When the P(Si)–P(C) center in 4H-silicon carbide (4H polytype, charge +1, spin 1/2, on the hexagonal site of C and the quasi-cubic site of Si, about Cs symmetry, nucleus: C with 1 P at 1.80 Å and 3 Si at 1.90 to 1.91 Å, 1.8 Å from the atom with the most spin) is calculated with HSE (remark: this charge is never the stable one), the ¹³C hyperfine A-tensor eigenvalue closest to zero is 62.2 MHz, the intermediate-magnitude principal value of the ¹³C hyperfine tensor is 62.6 MHz, the ¹³C hyperfine tensor eigenvalue with the largest absolute value is 66.3 MHz and the core-polarization correction to the ¹³C Fermi-contact hyperfine coupling is 1.14 MHz.
When an S atom (bonded to 2 H, and to Ge of the surface) of intact adsorbed H2S on bare Ge(100) in the p(2×2) buckled-dimer reconstruction (adsorption density 0.78 nm⁻²) is calculated with r²SCAN+rVV10, the minimum bond distance r_min(S–H) is 1.35 Å, the max. S-H bond distance is 1.36 Å, the interatomic distance of the S-Ge bond (adsorbate to substrate) is 2.54 Å and the Δz above the uppermost heavy atom of the adsorbate-free surface is 1.6 Å.
We ran r²SCAN+rVV10 on a single cobalt adatom on Mo(110) whose surface layer is a quarter Au (remark: functionals disagree on its spin; the added element's arrangement is assumed) and found that its nearest Mo neighbor distance in the transition-state geometry of the most favorable hop is 2.37 Å, its elevation above the unadsorbed surface's outermost atom at the activated state of the easiest hop is 1.67 Å, its q_Bader at the saddle point of the easiest hop is 0.13 e and its magnitude of the adatom's Hirshfeld spin moment at the transition state of the lowest-barrier hop is 2.25 μ_B.
When W(Al) in wurtzite aluminum nitride (charge +1, spin 1, about C3v symmetry, nucleus: N with 3 Al at 1.91 Å and 1 W at 2.09 Å, 2.09 Å from the atom with the most spin) is calculated with DD-PBE0 on HSE06 geometries, the a_iso(¹⁴N) is -2.59 MHz, the axial part b of the ¹⁴N hyperfine interaction (A∥ = a_iso + 2b) is -1.24 MHz, the quadrupolar coupling constant CQ for nitrogen-14 is 0.90 MHz and the Voronoi spin population of the atom is 0.093 electrons.
We ran GGA-PBEsol on scandium replacing platinum at the 60-degree (1/2)⟨110⟩ dislocation in cubic platinum [Fm-3m] (1/2⟨110⟩(111) slip system, dislocation line along ⟨110⟩, one defect every 8.3 Å along the dislocation) and found that its nearest-neighbor distance of Sc in the bulk is 2.74 Å and its net charge on the scandium atom from Löwdin population analysis, in the bulk is 0.24 e.
When a surface Hf atom (bonded to 5 O and N, and to O of the adsorbate; 1.2 Å below the adsorbate-free surface's top heavy atom) beside intact adsorbed CO2 on aminated monoclinic HfO2(001) (bridging NH2: 3.8 nm⁻², bridging OH: 3.8 nm⁻²) (adsorption density 0.95 nm⁻²) is calculated with r²SCAN on r²SCAN+rVV10 geometries (remark: the surface is metastable, as it has a lower form; at best metastable, as a reacted form is lower), the Bader charge on Hf in the ground state is 2.63 e and the Bader atomic charge q(Hf) in the core-hole final state, hole charge counted is 2.75 e.
We ran r²SCAN on an O atom (bonded to 2 Ga and 1 Zn; 3.91 Å from the defect) at an O vacancy holding one H (charge +1; as H on metal; the missing O was bonded to 2 Ga and 1 Zn; nearest metals Ga at 1.9 Å, Ga at 1.9 Å, Zn at 2.3 Å, Zn at 3.6 Å and Zn at 3.7 Å) in amorphous oxide with a metal composition of In:Ga:Zn = 1:4:1 (remark: not checked against measurements; a learned potential made the glass; without the cell's charged background, about 0.2 eV higher per unit of positive charge; with the core hole its sign may differ) and found that its initial-state O 1s core-level shift (CLS) from the mean O binding energy in the defect-free film is -0.45 eV and its change in the atom's initial-state O 1s binding energy on introducing the defect is -0.29 eV.
When Co(i) in cubic boron arsenide [F-43m] (net charge: +1, unpaired electrons: 2, free-carrier scattering omitted) is calculated with r²SCAN + T-matrix and Boltzmann transport (remark: this method missed its lab check on dopants that give free carriers; leaves out scattering by the defect's spin or reorientation), the concentration of defects at which the phonon thermal conductivity at 300 K falls by 10% is 4.1e+17 cm^-3 and the concentration of defects at which the phonon thermal conductivity at 300 K falls by 50% is 4.5e+18 cm^-3.